Relaxed structures from a DFT study of P on Si's site near the interface of Si4O5N2 on Si(001)

They can include metastable forms and reference structures, such as a clean host or a free molecule. Learned potentials proposed many of the starting structures, and made any amorphous part.

A periodic cell (H6N22O54PSi153, net moment 1 μB), relaxed in r2SCAN:
236
Lattice="11.5491 0 0 0 11.5491 0 -0.5436 -0.5228 28.8671" pbc="T T T"
O 10.906 7.309 0.163
O 0.388 11.349 0.301
O 3.299 11.33 0.314
Si 10.296 11.421 0.53
Si 2.142 3.587 0.591
Si 9.336 3.892 0.643
O 5.133 6.029 0.596
Si 4.943 11.258 0.612
Si 4.568 7.545 0.65
Si 5.191 3.307 0.806
Si 9.462 7.456 1.007
Si 2.261 7.609 0.99
Si 1.842 11.362 1.114
Si 9.561 1.804 1.824
O 5.522 8.072 1.863
Si 5.438 5.245 2.047
Si 1.753 5.544 1.986
Si 9.542 9.583 1.975
Si 5.477 1.474 2.112
Si 1.811 1.855 2.192
Si 9.313 5.555 2.284
Si 5.519 9.671 2.287
Si 1.808 9.433 2.372
Si 7.569 1.737 3.257
Si 11.348 1.867 3.414
Si 11.376 5.573 3.423
Si 7.599 9.661 3.394
Si 3.603 5.569 3.492
Si 7.333 5.633 3.455
Si 11.333 9.46 3.518
Si 3.675 1.746 3.596
Si 3.673 9.578 3.738
Si 7.475 3.659 4.739
Si 7.465 7.633 4.728
Si 7.564 -0.051 4.814
Si 11.342 7.505 4.817
Si 11.354 11.456 4.783
Si 3.676 3.695 4.903
Si 11.366 3.715 4.856
Si 3.674 7.521 4.868
Si 3.619 -0.078 5.031
Si 9.389 7.54 6.138
Si 5.633 -0.109 6.211
Si 9.462 -0.097 6.187
Si 1.73 3.69 6.235
Si 5.619 3.679 6.213
Si 9.4 3.708 6.16
Si 1.719 7.542 6.191
Si 5.608 7.57 6.195
Si 1.655 -0.104 6.252
Si 9.404 5.635 7.54
Si 1.695 9.484 7.536
Si 9.428 9.488 7.508
Si 1.708 1.788 7.613
Si 5.605 1.774 7.592
Si 9.44 1.8 7.568
Si 1.732 5.634 7.578
Si 5.629 5.633 7.552
Si 5.59 9.498 7.552
Si 3.663 1.758 8.923
Si 7.52 1.764 8.939
Si 3.683 5.637 8.919
Si 7.518 5.634 8.947
Si 11.34 5.636 8.925
Si 3.63 9.505 8.877
Si 7.519 9.497 8.904
Si 11.342 9.492 8.902
Si 11.349 1.784 8.958
Si -0.188 -0.157 10.312
Si 3.644 -0.162 10.288
Si 7.51 -0.155 10.317
Si -0.188 3.7 10.295
Si 3.672 3.681 10.263
Si 7.509 3.685 10.274
Si -0.186 7.592 10.271
Si 3.648 7.601 10.256
Si 7.518 7.588 10.275
Si 9.424 3.646 11.617
Si 1.759 3.66 11.637
Si 5.587 3.686 11.629
Si 9.45 7.609 11.626
Si 5.572 7.662 11.609
Si 1.75 -0.168 11.69
Si 5.553 -0.159 11.662
Si 9.442 -0.153 11.682
Si 1.735 7.562 11.656
Si 9.469 5.616 12.84
Si 5.529 5.696 12.847
Si 5.555 1.758 13.017
Si 1.745 5.588 12.963
Si 1.736 1.756 13.062
Si 9.432 1.761 13.055
Si 1.792 9.464 13.083
Si 5.607 9.524 13.112
Si 9.438 9.495 13.075
Si 7.506 5.773 14.045
Si -0.225 5.436 14.247
Si 3.686 5.67 14.309
Si -0.194 1.706 14.442
Si 7.472 1.72 14.384
Si 3.667 1.809 14.437
Si -0.164 9.419 14.403
Si 3.704 9.456 14.528
Si 7.548 9.621 14.517
Si 7.321 3.854 15.288
Si -0.134 7.359 15.527
Si 7.522 7.545 15.595
Si 3.607 3.803 15.748
Si -0.193 -0.237 15.817
Si 3.732 -0.104 15.818
Si -0.271 3.609 15.834
Si 3.728 7.468 15.873
Si 7.619 -0.02 16.062
Si 9.061 3.849 16.748
Si 5.619 4.438 16.806
Si 9.481 7.074 16.777
Si 1.679 6.867 16.922
Si 1.744 0.171 17.025
H 1.726 1.669 17.04
Si 5.773 6.792 16.952
Si 1.697 4.361 17.066
Si 5.579 -0.052 17.313
N 9.279 5.418 17.411
Si 9.677 -0.049 17.493
O 8.303 2.748 17.783
O 1.367 7.827 18.225
O 5.363 10.097 18.209
N 5.652 1.331 18.435
O 6.04 3.942 18.352
N 9.77 7.617 18.418
O 6.274 6.967 18.511
O 9.471 10.216 18.467
O 10.231 1.095 18.566
Si 6.902 2.587 18.614
O 1.977 3.694 18.55
Si 9.695 5.989 18.948
Si 1.844 -0.071 19.358
Si 9.386 8.917 19.427
O 11.126 5.421 19.457
N 3.56 -0.122 19.616
O 3.418 8.646 19.56
Si 4.428 9.921 19.552
Si 1.808 8.353 19.682
Si 4.54 1.303 19.796
Si 7.13 7.046 19.889
N 1.045 1.467 19.957
Si 1.919 3.02 20.03
N 7.798 8.647 20.02
N 1.185 9.969 20.038
Si 10.87 1.296 20.064
O 7.405 2.307 20.119
N 8.475 5.902 20.122
N 3.483 2.508 20.571
O 1.353 7.081 20.674
O 7.561 -0.315 20.81
Si 0.44 5.682 20.815
O 10.375 9 20.764
O 5.412 9.689 20.814
O 10.627 -0.032 20.95
O 10.151 2.474 20.925
H 6.138 6.818 20.939
O 1.317 4.273 20.972
Si 7.017 9.73 21.071
Si 7.049 1.17 21.244
Si -0.087 10.156 21.184
N 5.367 1.14 21.349
Si 9.005 5.626 21.729
N 10.739 5.854 22.022
H 2.893 0.508 22.087
Si 3.876 1.594 22.073
O 8.62 4.138 22.233
Si 9.254 2.655 22.289
O 7.997 1.633 22.471
O 8.095 6.68 22.558
O 7.319 9.261 22.607
O 0.594 10.281 22.661
Si 7.235 7.807 23.32
O 5.647 7.418 23.374
O 3.947 2.026 23.645
O 10.172 2.453 23.594
Si 10.95 6.157 23.708
H 1.091 4.584 23.771
O 10.805 7.745 24.052
Si 1.05 10.829 24.146
H 7.058 4.399 24.323
N 0.841 5.42 24.286
O 2.554 -0.123 24.376
O 3.227 8.062 24.356
O 0.083 0.507 24.529
O 9.643 5.535 24.462
Si 4.719 7.512 24.696
Si 3.607 1.006 24.908
Si 10.609 1.676 24.942
N 7.851 7.752 24.92
N 0.892 9.448 25.144
N 7.103 4.959 25.163
Si 8.382 6.083 25.321
Si 10.912 8.73 25.347
O 4.956 0.257 25.398
O 4.604 6.036 25.396
O 9.817 9.911 25.472
Si 2.189 8.437 25.565
O 9.361 0.96 25.708
N 5.397 8.638 25.812
O -0.185 2.79 25.864
Si 1.322 5.465 25.941
Si 7.084 8.851 26.026
N 7.313 10.578 26.02
O 3.069 1.909 26.136
Si 5.737 5.146 26.174
O 1.766 7.001 26.201
Si 8.947 11.037 26.272
O 2.485 4.43 26.36
Si 5.953 -0.078 26.65
O 10.885 7.839 26.693
O 2.952 9.295 26.692
N 5.12 3.666 26.795
Si 3.421 3.263 26.991
N -0.037 5.153 27.009
N 8.855 6.129 26.953
Si 4.471 9.092 27.173
O 6.49 1.298 27.315
P 10.996 3.559 27.33
O 6.295 6.024 27.433
Si 10.443 6.462 27.439
O 7.466 8.385 27.542
Si 6.14 2.773 27.929
N 5.097 10.544 27.867
O 9.204 10.998 27.873
Si 7.622 6.801 27.951
O 0.656 2.852 28.101
O 4.441 7.887 28.233
O 7.579 3.401 28.387
H 1.192 7.331 28.503
N 3.167 2.986 28.703
O 10.154 3.893 28.76

A periodic cell (H6N22O54PSi153, charge -1), relaxed in r2SCAN:
236
Lattice="11.5491 0 0 0 11.5491 0 -0.5436 -0.5228 28.8671" pbc="T T T"
O 10.751 4.531 0.104
O 10.909 7.351 0.174
O 3.299 11.341 0.32
O 0.387 11.357 0.313
Si 2.095 3.595 0.549
Si 10.295 11.447 0.531
O 5.14 6.044 0.609
Si 4.944 11.273 0.609
Si 9.368 3.946 0.677
Si 4.569 7.557 0.657
Si 5.173 3.32 0.807
Si 9.468 7.461 1.014
Si 2.256 7.615 0.983
Si 1.841 11.378 1.121
Si 9.556 1.83 1.824
O 5.502 8.083 1.888
Si 1.726 5.547 1.967
Si 9.537 9.596 1.97
Si 5.471 1.489 2.117
Si 5.424 5.254 2.059
Si 1.802 1.877 2.187
Si 9.282 5.579 2.323
Si 5.513 9.687 2.292
Si 1.806 9.441 2.368
Si 7.568 1.748 3.256
Si 11.341 1.874 3.412
Si 11.361 5.593 3.423
Si 7.596 9.675 3.396
Si 3.574 5.583 3.484
Si 7.305 5.662 3.481
Si 11.327 9.471 3.516
Si 3.663 1.758 3.593
Si 3.664 9.592 3.741
Si 7.465 3.672 4.74
Si 7.446 7.656 4.744
Si 11.348 -0.082 4.782
Si 7.554 -0.036 4.815
Si 11.36 3.728 4.85
Si 11.337 7.517 4.819
Si 3.667 3.71 4.898
Si 3.664 7.532 4.868
Si 3.608 -0.063 5.033
Si 9.382 7.552 6.138
Si 5.624 -0.1 6.212
Si 9.454 -0.09 6.185
Si 1.722 3.698 6.232
Si 5.609 3.688 6.211
Si 9.395 3.717 6.155
Si 1.712 7.555 6.193
Si 5.591 7.587 6.206
Si 1.647 -0.096 6.255
Si 9.398 5.643 7.536
Si 1.689 9.494 7.54
Si 9.42 9.497 7.508
Si 1.702 1.798 7.613
Si 5.596 1.784 7.591
Si 9.434 1.808 7.564
Si 1.726 5.642 7.576
Si 5.621 5.641 7.551
Si 5.577 9.512 7.56
Si 3.655 1.763 8.924
Si 7.513 1.77 8.935
Si 3.675 5.643 8.918
Si 7.511 5.64 8.943
Si 11.334 5.642 8.922
Si 3.62 9.514 8.884
Si 7.511 9.504 8.904
Si 11.334 9.499 8.902
Si 11.342 1.79 8.957
Si -0.194 -0.151 10.312
Si 3.636 -0.154 10.293
Si 7.504 -0.149 10.315
Si -0.193 3.705 10.293
Si 3.666 3.686 10.262
Si 7.504 3.69 10.269
Si -0.192 7.596 10.269
Si 3.641 7.606 10.256
Si 7.512 7.593 10.273
Si 9.418 3.648 11.614
Si 1.753 3.662 11.636
Si 5.583 3.688 11.626
Si 9.444 7.611 11.624
Si 5.568 7.663 11.608
Si 1.742 -0.165 11.692
Si 5.549 -0.157 11.662
Si 9.436 -0.151 11.681
Si 1.728 7.564 11.655
Si 9.464 5.617 12.838
Si 5.527 5.697 12.844
Si 5.553 1.76 13.015
Si 1.74 5.589 12.962
Si 1.73 1.758 13.062
Si 9.427 1.763 13.053
Si 1.786 9.464 13.082
Si 5.603 9.524 13.11
Si 9.434 9.495 13.073
Si 7.503 5.772 14.044
Si -0.23 5.432 14.244
Si 3.685 5.667 14.304
Si -0.2 1.703 14.44
Si 7.468 1.719 14.383
Si 3.665 1.807 14.433
Si -0.169 9.415 14.402
Si 3.701 9.453 14.525
Si 7.544 9.619 14.517
Si 7.319 3.853 15.286
Si -0.138 7.354 15.525
Si 7.522 7.542 15.596
Si 3.605 3.8 15.743
Si -0.197 -0.241 15.813
Si 3.73 -0.107 15.811
Si -0.276 3.604 15.832
Si 3.73 7.464 15.869
Si 7.616 -0.023 16.06
Si 9.057 3.843 16.749
Si 5.616 4.435 16.802
Si 9.48 7.066 16.779
Si 1.68 6.854 16.912
Si 1.742 0.172 17.015
H 1.721 1.67 17.023
Si 5.774 6.789 16.954
Si 1.696 4.35 17.062
Si 5.574 -0.056 17.309
N 9.278 5.41 17.412
Si 9.675 -0.059 17.494
O 8.297 2.738 17.777
O 1.373 7.811 18.215
O 5.362 10.089 18.2
O 6.037 3.936 18.345
N 5.645 1.325 18.428
N 9.772 7.608 18.415
O 1.982 3.681 18.541
O 6.278 6.96 18.511
O 9.465 10.201 18.457
O 10.23 1.074 18.572
Si 6.896 2.58 18.61
Si 9.695 5.981 18.952
Si 1.844 -0.08 19.345
Si 9.388 8.907 19.426
O 11.127 5.416 19.457
O 3.424 8.633 19.55
Si 4.43 9.912 19.546
N 3.559 -0.133 19.606
Si 1.813 8.34 19.67
Si 4.536 1.293 19.795
N 1.045 1.456 19.947
Si 7.133 7.038 19.894
Si 1.917 3.011 20.026
N 7.8 8.641 20.018
N 1.184 9.956 20.001
Si 10.871 1.277 20.073
O 7.394 2.301 20.112
N 8.476 5.897 20.122
N 3.48 2.497 20.567
O 1.356 7.072 20.664
O 7.56 -0.319 20.799
Si 0.438 5.674 20.823
O 10.384 8.986 20.753
O 5.415 9.682 20.805
O 10.135 2.455 20.908
H 6.132 6.812 20.936
O 10.653 -0.052 20.966
O 1.314 4.262 20.96
Si 7.02 9.726 21.072
Si 7.045 1.165 21.242
Si -0.063 10.129 21.178
N 5.363 1.127 21.343
Si 9.007 5.624 21.737
N 10.739 5.852 22.025
H 2.887 0.499 22.081
Si 3.873 1.584 22.076
O 8.613 4.131 22.214
Si 9.253 2.649 22.288
O 7.987 1.631 22.466
O 8.091 6.69 22.54
O 7.324 9.264 22.605
O 0.671 10.194 22.625
Si 7.244 7.809 23.33
O 5.656 7.426 23.378
O 3.953 2.011 23.643
O 10.18 2.453 23.569
Si 10.956 6.143 23.724
H 0.905 4.445 23.896
O 10.82 7.73 24.067
Si 1.074 10.79 24.117
N 0.833 5.382 24.286
O 2.569 -0.138 24.381
O 0.061 0.445 24.376
H 7.081 4.367 24.368
O 9.621 5.53 24.437
O 3.246 8.073 24.357
Si 4.734 7.523 24.707
Si 3.619 0.994 24.916
Si 10.707 1.681 24.905
N 7.861 7.756 24.924
N 0.907 9.433 25.145
N 7.102 4.971 25.176
Si 8.391 6.081 25.337
O 4.98 0.253 25.391
O 4.617 6.054 25.413
Si 10.928 8.713 25.37
O 9.829 9.89 25.491
Si 2.197 8.413 25.569
O 9.449 0.953 25.68
O 0.031 2.74 25.729
N 5.417 8.655 25.817
Si 1.295 5.428 25.958
Si 7.109 8.871 26.03
N 7.341 10.6 26.022
O 3.108 1.897 26.15
Si 5.742 5.157 26.193
O 1.772 6.972 26.172
Si 8.988 11.061 26.264
O 2.506 4.43 26.354
Si 5.975 -0.062 26.653
O 10.905 7.826 26.713
O 2.961 9.267 26.704
N 5.128 3.68 26.817
Si 3.423 3.266 26.996
N -0.039 5.131 27.021
N 8.869 6.139 26.962
Si 4.486 9.099 27.177
O 6.496 1.316 27.327
P 10.875 3.471 27.285
O 6.304 6.045 27.444
Si 10.469 6.431 27.457
O 7.484 8.401 27.545
N 5.102 10.56 27.867
O 9.214 11.021 27.873
Si 6.159 2.793 27.952
Si 7.64 6.814 27.955
O 0.613 2.826 28.098
O 4.47 7.907 28.255
O 7.587 3.422 28.429
H 1.2 7.356 28.495
N 3.152 2.995 28.707

A periodic cell (H6N22O54PSi153, charge -1), relaxed in r2SCAN:
236
Lattice="11.5491 0 0 0 11.5491 0 -0.5436 -0.5228 28.8671" pbc="T T T"
O 10.902 7.271 0.138
O 0.418 11.324 0.232
O 3.303 11.313 0.285
Si 10.329 11.392 0.511
Si 9.292 3.811 0.561
O 5.129 6.011 0.568
Si 4.565 7.526 0.635
Si 4.943 11.244 0.624
Si 2.206 3.6 0.692
Si 5.178 3.276 0.818
Si 9.459 7.448 1.01
Si 2.272 7.6 1.01
Si 1.85 11.345 1.092
Si 9.577 1.767 1.785
O 5.569 8.071 1.791
Si 5.461 5.223 2.02
Si 1.783 5.546 2.026
Si 9.559 9.577 1.969
Si 5.488 1.448 2.11
Si 1.82 1.829 2.194
Si 9.389 5.497 2.199
Si 5.545 9.654 2.273
Si 1.821 9.433 2.378
Si 7.586 1.725 3.222
Si 11.355 1.847 3.396
Si 7.389 5.59 3.387
Si 11.395 5.559 3.421
Si 7.62 9.64 3.383
Si 3.651 5.56 3.495
Si 11.345 9.447 3.521
Si 3.691 1.728 3.594
Si 3.7 9.56 3.728
Si 7.487 3.642 4.721
Si 7.505 7.595 4.701
Si 7.592 -0.064 4.8
Si 11.371 3.696 4.846
Si 11.348 7.492 4.826
Si 11.366 11.443 4.788
Si 3.689 3.68 4.899
Si 3.693 7.512 4.878
Si 3.647 11.451 5.031
Si 9.402 7.528 6.146
Si 9.475 -0.113 6.191
Si 1.739 3.682 6.228
Si 5.635 3.676 6.205
Si 9.406 3.697 6.152
Si 1.733 7.532 6.193
Si 5.643 7.551 6.178
Si 1.678 11.428 6.247
Si 5.662 11.428 6.206
Si 5.635 5.623 7.543
Si 9.42 5.621 7.534
Si 1.712 9.471 7.534
Si 5.617 9.484 7.536
Si 9.438 9.477 7.505
Si 1.724 1.779 7.602
Si 5.623 1.768 7.58
Si 9.451 1.792 7.56
Si 1.738 5.622 7.573
Si 3.678 1.753 8.914
Si 7.533 1.761 8.934
Si 11.362 1.777 8.949
Si 3.691 5.635 8.917
Si 7.527 5.629 8.939
Si 11.351 5.628 8.924
Si 3.652 9.492 8.873
Si 7.533 9.493 8.906
Si 11.354 9.486 8.9
Si -0.181 -0.158 10.312
Si 3.656 -0.167 10.283
Si 7.517 -0.157 10.318
Si -0.173 3.693 10.294
Si 3.682 3.677 10.26
Si 7.517 3.682 10.272
Si -0.177 7.587 10.271
Si 3.657 7.594 10.262
Si 7.528 7.583 10.276
Si 9.434 3.645 11.614
Si 1.77 3.657 11.636
Si 5.594 3.687 11.628
Si 9.459 7.611 11.623
Si 5.583 7.659 11.608
Si 1.758 -0.166 11.683
Si 5.56 -0.156 11.661
Si 9.45 -0.149 11.681
Si 1.744 7.564 11.652
Si 9.479 5.618 12.838
Si 5.536 5.696 12.849
Si 5.556 1.76 13.018
Si 1.754 5.591 12.96
Si 1.745 1.756 13.062
Si 9.438 1.763 13.058
Si 1.798 9.468 13.073
Si 5.611 9.528 13.108
Si 9.443 9.498 13.074
Si 7.514 5.774 14.048
Si -0.215 5.447 14.252
Si 3.69 5.677 14.314
Si -0.188 1.716 14.446
Si 7.474 1.729 14.387
Si 3.672 1.817 14.445
Si -0.156 9.428 14.401
Si 3.706 9.464 14.528
Si 7.551 9.626 14.52
Si 7.321 3.86 15.296
Si -0.13 7.373 15.531
Si 7.519 7.55 15.594
Si -0.193 -0.229 15.819
Si 3.734 -0.098 15.824
Si -0.264 3.623 15.837
Si 3.609 3.811 15.756
Si 3.724 7.48 15.877
Si 7.622 -0.016 16.061
Si 9.067 3.862 16.747
Si 5.62 4.447 16.812
Si 9.48 7.093 16.77
Si 5.769 6.796 16.946
Si 1.677 6.885 16.931
Si 1.743 0.176 17.033
H 1.721 1.673 17.084
Si 1.698 4.383 17.065
Si 5.584 -0.042 17.312
N 9.278 5.435 17.414
Si 9.677 -0.029 17.486
O 8.312 2.774 17.806
O 1.359 7.85 18.244
O 5.365 10.115 18.231
N 5.661 1.34 18.45
O 6.039 3.954 18.369
N 9.768 7.636 18.425
O 6.266 6.984 18.515
O 9.482 10.248 18.489
O 10.231 1.128 18.563
Si 6.907 2.604 18.62
O 1.973 3.72 18.563
Si 9.692 6.007 18.941
Si 1.841 -0.055 19.366
Si 9.385 8.939 19.427
O 11.12 5.433 19.463
N 3.557 -0.102 19.637
O 3.408 8.669 19.586
Si 4.423 9.94 19.562
Si 1.798 8.375 19.697
Si 4.544 1.319 19.798
Si 7.128 7.063 19.88
N 1.044 1.488 19.974
Si 1.921 3.039 20.032
N 7.796 8.663 20.023
Si 10.867 1.325 20.055
O 7.414 2.321 20.131
N 8.473 5.917 20.123
N 1.182 9.991 20.085
N 3.484 2.526 20.579
O 1.345 7.098 20.693
O 7.56 -0.304 20.83
Si 0.438 5.696 20.81
O 10.361 9.026 20.784
O 5.406 9.705 20.83
O 10.595 0 20.934
O 10.168 2.501 20.948
H 6.147 6.836 20.943
O 1.321 4.294 20.989
Si 7.01 9.741 21.073
Si 7.051 1.185 21.248
Si -0.116 10.197 21.194
N 5.371 1.162 21.361
Si 8.999 5.637 21.72
N 10.734 5.857 22.023
H 2.899 0.522 22.097
Si 3.877 1.613 22.073
Si 9.252 2.673 22.293
O 8.619 4.154 22.25
O 8.006 1.643 22.48
O 8.093 6.679 22.572
O 7.309 9.265 22.611
O 0.503 10.395 22.701
Si 7.217 7.809 23.312
O 5.629 7.415 23.364
O 3.938 2.051 23.648
O 10.157 2.474 23.629
H 1.253 4.75 23.697
Si 10.939 6.169 23.698
O 10.793 7.762 24.023
Si 1.004 10.894 24.181
H 7.04 4.409 24.293
N 0.83 5.442 24.301
O 3.201 8.06 24.34
O 2.515 -0.079 24.371
O 9.652 5.548 24.483
O 0.084 0.589 24.687
Si 4.695 7.504 24.683
Si 3.583 1.035 24.908
N 7.827 7.749 24.916
Si 10.485 1.667 24.976
N 7.093 4.951 25.144
N 0.865 9.478 25.133
Si 8.36 6.088 25.309
Si 10.889 8.749 25.312
O 4.915 0.268 25.408
O 4.583 6.017 25.366
O 9.788 9.923 25.424
Si 2.178 8.484 25.548
O 9.234 0.936 25.675
N 5.363 8.622 25.803
Si 1.352 5.524 25.934
O 11.017 2.83 26.041
Si 7.043 8.83 26.026
N 7.27 10.552 26.011
O 3.012 1.942 26.12
Si 5.721 5.135 26.155
O 1.767 7.052 26.215
Si 8.894 11.001 26.268
O 2.46 4.447 26.372
O 2.944 9.361 26.649
Si 5.924 -0.088 26.651
O 10.863 7.854 26.658
N 5.094 3.659 26.768
N 8.835 6.132 26.939
Si 3.407 3.272 27.001
N -0.033 5.19 26.996
Si 4.444 9.094 27.168
O 6.488 1.292 27.284
P -0.399 3.638 27.353
O 6.279 6.023 27.403
Si 10.407 6.5 27.415
O 7.438 8.371 27.538
O 9.216 10.964 27.847
Si 6.076 2.744 27.924
N 5.093 10.528 27.865
Si 7.6 6.79 27.959
O 0.696 2.925 28.143
O 9.891 3.588 28.189
O 4.364 7.857 28.181
O 7.468 3.428 28.405
H 1.19 7.309 28.523
N 3.165 2.98 28.696

A periodic cell (H6N22O54PSi153, charge -1), relaxed in r2SCAN:
236
Lattice="11.5491 0 0 0 11.5491 0 -0.5436 -0.5228 28.8671" pbc="T T T"
Si 9.51 4.122 0.101
O 10.868 7.331 0.148
O 0.465 11.184 0.225
O 3.336 11.272 0.311
Si 10.378 11.226 0.533
O 9.795 2.595 0.573
O 5.142 6.025 0.568
Si 4.569 7.537 0.638
Si 4.978 11.251 0.631
Si 2.16 3.606 0.658
Si 5.22 3.317 0.765
Si 9.426 7.394 1.03
Si 2.274 7.588 1.015
Si 1.877 11.295 1.1
O 5.567 8.068 1.808
Si 9.688 1.543 1.857
Si 5.473 5.236 2.022
Si 1.799 5.537 2.039
Si 9.558 9.485 1.996
Si 5.529 1.485 2.075
Si 9.367 5.395 2.131
Si 1.842 1.802 2.174
Si 5.566 9.651 2.286
Si 1.845 9.405 2.407
Si 7.638 1.737 3.202
Si 11.417 1.79 3.45
Si 11.379 5.518 3.383
Si 7.405 5.585 3.388
Si 7.632 9.627 3.406
Si 3.664 5.554 3.504
Si 11.359 9.406 3.531
Si 3.723 1.724 3.567
Si 3.726 9.545 3.745
Si 7.494 3.634 4.717
Si 7.502 7.578 4.709
Si 7.603 -0.053 4.787
Si 11.385 3.676 4.844
Si 11.351 7.439 4.804
Si 11.392 11.393 4.811
Si 3.704 3.667 4.895
Si 3.714 7.495 4.886
Si 3.668 11.454 5.019
Si 9.417 3.687 6.143
Si 9.409 7.512 6.137
Si 1.752 3.675 6.224
Si 5.65 3.673 6.199
Si 1.738 7.503 6.18
Si 5.653 7.546 6.197
Si 5.678 11.431 6.205
Si 9.481 11.432 6.187
Si 1.705 11.409 6.254
Si 9.424 5.608 7.531
Si 1.718 9.449 7.532
Si 5.615 9.483 7.542
Si 9.438 9.466 7.5
Si 1.73 1.77 7.601
Si 5.631 1.769 7.582
Si 9.455 1.786 7.56
Si 1.753 5.61 7.578
Si 5.64 5.613 7.551
Si 3.683 1.752 8.915
Si 7.537 1.756 8.938
Si 11.366 1.773 8.948
Si 3.7 5.631 8.923
Si 7.534 5.619 8.94
Si 11.356 5.622 8.922
Si 3.653 9.489 8.873
Si 7.535 9.487 8.903
Si 11.357 9.481 8.893
Si -0.18 -0.165 10.307
Si 3.651 -0.17 10.282
Si 7.518 -0.164 10.315
Si -0.173 3.689 10.293
Si 3.683 3.673 10.264
Si 7.519 3.676 10.275
Si -0.176 7.583 10.266
Si 3.657 7.593 10.262
Si 7.527 7.576 10.271
Si 9.435 3.641 11.615
Si 1.769 3.656 11.638
Si 5.596 3.682 11.631
Si 9.459 7.608 11.621
Si 5.583 7.657 11.609
Si 1.756 -0.166 11.685
Si 5.559 -0.162 11.659
Si 9.451 -0.155 11.68
Si 1.742 7.566 11.653
Si 9.476 5.615 12.837
Si 5.532 5.693 12.849
Si 5.554 1.754 13.017
Si 1.749 5.591 12.96
Si 1.737 1.756 13.064
Si 9.435 1.758 13.058
Si 1.791 9.468 13.08
Si 5.608 9.524 13.111
Si 9.441 9.495 13.075
Si 7.512 5.772 14.045
Si -0.221 5.446 14.251
Si 3.686 5.675 14.312
Si -0.194 1.715 14.448
Si 7.471 1.724 14.387
Si 3.666 1.814 14.442
Si -0.163 9.428 14.408
Si 3.702 9.463 14.528
Si 7.549 9.625 14.519
Si 7.317 3.858 15.292
Si -0.136 7.37 15.534
Si 7.518 7.548 15.594
Si -0.202 -0.226 15.824
Si 3.725 -0.099 15.824
Si -0.273 3.621 15.838
Si 3.602 3.809 15.754
Si 3.72 7.478 15.876
Si 7.614 -0.017 16.065
Si 9.057 3.86 16.75
Si 5.613 4.446 16.807
Si 9.475 7.087 16.777
Si 5.766 6.798 16.947
Si 1.673 6.88 16.931
Si 1.735 0.178 17.034
H 1.717 1.676 17.074
Si 1.69 4.377 17.067
Si 5.573 -0.043 17.314
N 9.267 5.431 17.419
Si 9.669 -0.028 17.497
O 8.299 2.767 17.799
O 1.357 7.843 18.242
O 5.352 10.112 18.226
N 5.648 1.341 18.445
O 6.031 3.954 18.362
N 9.759 7.631 18.427
O 6.261 6.982 18.513
O 9.477 10.239 18.485
O 10.214 1.124 18.579
Si 6.896 2.603 18.618
O 1.961 3.714 18.562
Si 9.679 6.003 18.95
Si 1.829 -0.057 19.368
Si 9.378 8.934 19.43
O 11.107 5.43 19.469
N 3.546 -0.105 19.631
O 3.401 8.665 19.587
Si 4.414 9.938 19.563
Si 1.791 8.37 19.697
Si 4.531 1.318 19.796
Si 7.117 7.064 19.885
N 1.03 1.484 19.976
Si 1.906 3.037 20.035
N 7.787 8.665 20.021
Si 10.853 1.319 20.074
O 7.399 2.326 20.128
N 8.459 5.917 20.129
N 1.171 9.986 20.073
N 3.471 2.524 20.576
O 1.334 7.096 20.692
O 7.551 -0.297 20.815
Si 0.423 5.694 20.821
O 10.357 9.017 20.782
O 5.4 9.707 20.826
O 10.59 -0.013 20.945
H 6.128 6.841 20.941
O 10.152 2.49 20.97
O 1.305 4.29 20.988
Si 7.006 9.748 21.071
Si 7.038 1.188 21.246
Si -0.116 10.185 21.197
N 5.357 1.159 21.354
Si 8.983 5.641 21.732
N 10.718 5.862 22.03
H 2.886 0.521 22.093
Si 3.865 1.611 22.072
Si 9.234 2.672 22.317
O 8.603 4.155 22.255
O 7.98 1.645 22.483
O 8.074 6.693 22.569
O 7.312 9.282 22.608
O 0.524 10.365 22.691
Si 7.211 7.83 23.318
O 5.618 7.455 23.362
O 3.932 2.049 23.643
O 10.117 2.473 23.659
Si 10.922 6.174 23.71
H 1.14 4.659 23.76
O 10.786 7.767 24.034
Si 1.004 10.887 24.174
H 7.028 4.436 24.281
N 0.802 5.437 24.312
O 3.183 8.092 24.344
O 2.517 -0.086 24.37
O 9.62 5.562 24.479
O 0.07 0.579 24.633
Si 4.678 7.542 24.678
Si 3.579 1.033 24.906
N 7.819 7.773 24.922
Si 10.514 1.682 25.007
N 7.061 4.992 25.124
N 0.854 9.485 25.143
O 4.548 6.053 25.349
Si 8.34 6.107 25.316
Si 10.875 8.764 25.318
O 4.917 0.277 25.407
O 9.78 9.942 25.414
Si 2.156 8.479 25.561
O 9.285 0.952 25.763
N 5.357 8.65 25.804
O -0.404 2.825 26.013
Si 1.286 5.509 25.962
Si 7.04 8.857 26.035
N 7.282 10.578 26.029
O 3.007 1.944 26.112
Si 5.688 5.173 26.128
O 1.728 7.046 26.208
Si 8.915 11.007 26.308
O 2.416 4.449 26.389
Si 5.93 -0.063 26.652
N 5.069 3.688 26.728
O 10.828 7.888 26.673
O 2.927 9.349 26.668
Si 3.388 3.284 26.981
N -0.101 5.207 27.013
N 8.808 6.143 26.952
Si 4.436 9.116 27.171
O 6.48 1.327 27.274
P 10.912 3.653 27.38
O 6.241 6.065 27.376
Si 10.385 6.528 27.428
O 7.427 8.39 27.548
Si 6.142 2.827 27.84
N 5.095 10.55 27.863
O 9.232 10.878 27.886
Si 7.565 6.805 27.964
O 7.583 3.567 28.071
O 4.377 7.893 28.205
O 0.473 2.994 28.289
H 1.178 7.303 28.536
N 3.15 2.984 28.679
